Computed values

According to DFT (r2SCAN), Ag-doped Σ13 (510)[001] symmetric tilt grain boundary in bcc Mo (one solute per 0.76 nm² of boundary area) (remark: not checked against measurements) has an E_seg^FS (substitutional site in bulk Mo → most stable site on either fracture surface, negative = bound) of -2.73 eV.